orthorhombic LaYPt2 (space group Amm2, no. 38), (110) slab, 10.2 Å slab; WC; D(E) averaged from about 0.2 eV below to about 0.2 eV above EF 0.807 states/eV per atom
monoclinic strontium orthogermanate (space group P21/c, no. 14); HSE; calculated max. energy gap near EF 5.486 eV; calculated E_LUMO − E_HOMO 5.486 eV
monoclinic Zn8CS7 (space group Cm, no. 8), two solute atoms near each other; GGA-PBEsol; pair interaction energy E_int (negative values indicate attraction) -0.280 eV
monoclinic Sr10Si10O (space group C2/m, no. 12); r²SCAN; unit-cell edge length b 12.88 Å; c lattice constant 4.839 Å
La6In2N, (111) slab, about 12 Å thick, orientation given in the ordered crystal's axes, with iron in place of the outermost indium; r²SCAN; D(E) averaged from about 0.2 eV below to about 0.2 eV above EF 0.973 states/eV per atom; near-EF spin polarization 0.58 %; maximum atom-resolved spin moment 3.275 μB
AgInSe2 (space group Pna21), (100) surface, 3.7 Å film; GGA-PBEsol; VBM depth below vacuum 5.61 eV
FeSi2 (space group Cmce), Be substituting for Si (site 2 of 2), 1 in 16; BEEF-vdW (remark: doubtful: the moment doesn't fit the electron count, so bands are partly filled on this k-mesh); total spin moment ms of the cell 1.719 μB; maximum atom-resolved spin moment 0.731 μB
hexagonal Rb2NaP (space group P63/mmc, no. 194); BLYP; Hill shear modulus 6.85 GPa; Young's modulus E in the Hill approximation 17.48 GPa; elastic constant C11 27.62 GPa; elastic constant C12 11.14 GPa; elastic constant C13 10.15 GPa
tetragonal MgPt6Sn (space group P4/mmm, no. 123), neutral V_Sn, 32-atom simulation cell, with respect to the elemental phases; HSE (remark: doubtful: it includes the strain energy of another functional's geometry); formation enthalpy 3.41 eV
cubic Ti2CrIr (space group Fm-3m, no. 225), (110) slab, 8.6 Å slab; GGA-PBEsol; γ_surf 2.72 J/m^2
tetragonal NiAu4 (space group I4/m, no. 87); r²SCAN; D(E) averaged from about 0.2 eV below to about 0.2 eV above EF 0.464 states/eV per atom
Pt2Sn3 (space group P63/mmc), Ga substituting for Sn (10-fold site), 16.7% Ga; GGA-PBEsol; D(E) averaged from about 0.4 eV below to about 0.4 eV above EF 0.311 states/eV per atom
Zr2BTe (space group P63/mmc), (11-20) surface, 9.0 Å film; HSE; D(E) averaged from about 0.2 eV below to about 0.2 eV above EF 0.245 states/eV per atom
orthorhombic Pd3Cu3Au2 (space group Cmmm, no. 65); r²SCAN; volume 14.4 Å³ per atom
tetragonal MgSnBi2 (space group I-42d, no. 122), (110) slab, 14.2 Å slab; mBEEF; EA 4.41 eV
hexagonal Ta4Cr3 (space group P6/mmm, no. 191); rVV10; D(E) averaged from about 0.4 eV below to about 0.4 eV above EF 0.860 states/eV per atom
monoclinic MgBe2Se3 (space group Cc, no. 9), (010) slab, 5.8 Å slab; PET-MAD-S 1.6 (machine-learned potential); γ_surf 0.55 J/m^2
monoclinic Mg2Cd4Se3Te3 (space group Cm, no. 8), neutral V_Se (site 2 of 3), 36-atom simulation cell, with respect to the elemental phases; r²SCAN; formation enthalpy 3.62 eV
trigonal La3SeS2 (space group P-3m1, no. 164), neutral V_La (next to 6 S), 24-atom simulation cell, with respect to the elemental phases; TM (remark: doubtful: it includes the strain energy of another functional's geometry); formation enthalpy 2.75 eV
AgCuAl2Se4 (space group Amm2); GGA-PBEsol (remark: doubtful); average high-frequency dielectric constant 8.210; mean long-wavelength refractive index 2.865
orthorhombic ordered Ba0.5Sr0.5CaSn (space group Pmn21, no. 31); PET-MAD-S 1.6 (machine-learned potential); ΔEf -0.82 eV per atom
tetragonal Cr2Ni5Rh (space group I4/mmm, no. 139); GGA-PBEsol; volume 11.1 Å³ per atom
tetragonal Ba5Ca (space group P4/mmm, no. 123), (101) slab, 13.7 Å slab; vdW-DF2 (remark: doubtful: it includes the strain energy of another functional's geometry); γ_surf 0.34 J/m^2
rhombohedral KNbO3 (space group R3m), Mn substituting for Nb, 1 in 7; WC (remark: doubtful: it includes the strain energy of another functional's geometry); substitution energy 6.34 eV